Computed values

At the r²SCAN level, interstitial silicon near the interface of SiO2 on Si3N4 (a-Si3N4, 2.4 Å from interface 1, neighbours 2 N + 1 O + 1 Si at q = +2, 2 N + 1 Si at q = -2) (remark: one site in one model; a metastable level in HSE06; includes a wider rearrangement of the stack; the defect moves or rebonds away from this site; its depth differs with its charge; the same calculation in HSE06 missed its lab check) shows a thermodynamic transition level ε(0/-1) relative to the valence band maximum of amorphous Si3N4 of 2.53 eV.

According to HSE06, V_N near the interfaces of Si3N4 on polar-terminated Al0.25Ga0.75N (3.9 Å deep in Al0.25Ga0.75N, measured from interface 1 (metal-polar (0001) face of Al0.25Ga0.75N against Si3N4), 4 Ga neighbours) (remark: one site in one model; this method missed its lab check) has a thermodynamic transition level ε(+1/0) relative to the valence band maximum of amorphous Si3N4 of 2.22 eV, a (+1/0) charge transition level below the CBM of amorphous Si3N4 of 2.22 eV, a trap energy E_T − E_V for the 0/-1 transition, with respect to the Al0.25Ga0.75N valence band of 3.28 eV, a distance below the Al0.25Ga0.75N CBM of the Fermi level at which charge states 0 and -1 have equal formation energy of 0.44 eV, a thermodynamic transition level ε(0/-1) relative to the valence band maximum of amorphous Si3N4 of 2.49 eV and a (0/-1) charge transition level below the CBM of amorphous Si3N4 of 1.96 eV.